formula, symmetry, theory, G-modulus [GPa], Young's modulus E [GPa], ν, crystal density [g/cc], bulk modulus −V(∂P/∂V) [GPa], universal anisotropy index (5G_V/G_R + K_V/K_R − 6)
FeIrAs4, P2/m, r2SCAN, 107, 258, 0.21, 9.24, 141, 0.95
PtLi₂H₆, "Fm3̄m, No. 225", r2SCAN, 25.4, 60.7, 0.19, 4.77, 33.1, 0.05